- RhTe6Cl3 [R-3c]: r²SCAN+rVV10 computed SOC-corrected minimum direct gap 0.99 eV
- PbAl2I2Br6 [C2/m]: r²SCAN+rVV10 computed SOC-corrected minimum direct gap 2.59 eV
- AuBS2 [C2/c]: r²SCAN+rVV10 computed SOC-corrected minimum direct gap 1.86 eV
- LaYTe3 [Pnma]: r²SCAN+rVV10 computed SOC-corrected minimum direct gap 0.22 eV
- BaAl4Te7 [Pc]: r²SCAN+rVV10 computed SOC-corrected minimum direct gap 1.87 eV
- Bi6O5F8 [P1]: DFT-r2SCAN computed SOC-corrected minimum direct gap 2.94 eV
- CsPb3Br7 [C2/m]: r²SCAN+rVV10 computed SOC-corrected minimum direct gap 2.40 eV
- KNa2SbSe4 [I-42m]: r²SCAN+rVV10 computed SOC-corrected minimum direct gap 1.73 eV
- K2ZnI4 [P21]: r²SCAN+rVV10 computed SOC-corrected minimum direct gap 3.47 eV
- RbSrAcCl6 [P-31c]: r²SCAN+rVV10 computed SOC-corrected minimum direct gap 5.89 eV
- Cs3PbHg2F9 [P-3m1]: DFT-r2SCAN computed SOC-corrected minimum direct gap 2.65 eV
- C17H19IN2O [P-1]: r²SCAN+rVV10 computed SOC-corrected minimum direct gap 2.33 eV
- Ru2HfSi [Fm-3m]: DFT-r2SCAN computed SOC-corrected minimum direct gap 0.38 eV
- K5AgSb2 [R-3m]: r²SCAN+rVV10 computed SOC-corrected minimum direct gap 1.32 eV
- MgGaAlTeSe3 [P1]: r²SCAN+rVV10 computed SOC-corrected minimum direct gap 2.35 eV
- Li2Ba2UN4 [C2/m]: DFT-r2SCAN computed SOC-corrected minimum direct gap 1.24 eV
- Cu3Ga3Te4Se2 [C2]: r²SCAN+rVV10 computed SOC-corrected minimum direct gap 0.52 eV
- PtIrI6Br [P312]: r²SCAN+rVV10 computed SOC-corrected minimum direct gap 0.76 eV
- CsAuF3 [C2/m]: DFT-r2SCAN computed SOC-corrected minimum direct gap 1.19 eV
- W3MoTe2Se6 [P3m1]: r²SCAN+rVV10 computed SOC-corrected minimum direct gap 0.41 eV
- Tl2PbO4 [Fd-3m]: DFT-r2SCAN computed SOC-corrected minimum direct gap 1.61 eV
- TlHfPS5 [P-1]: r²SCAN+rVV10 computed SOC-corrected minimum direct gap 2.27 eV
- TlBeInF4 [P21/m]: DFT-r2SCAN computed SOC-corrected minimum direct gap 2.36 eV
- Na2MgThTe4 [P2/m]: r²SCAN+rVV10 computed SOC-corrected minimum direct gap 1.31 eV